Boltzmann equation in the hybrid HSE06, with Ni's mass set to 200 gives MgNiMn3O8 [R-3m] (temperature: 300, mass of: Ni, mass: 200.0) (remark: without scattering by spins) a lattice thermal conductivity along b at 300 K by the Boltzmann equation in HSE06, with one element's mass changed of 16.29 W/(m K) and a lattice thermal conductivity along c at 300 K by the Boltzmann equation in HSE06, with one element's mass changed of 8.58 W/(m K).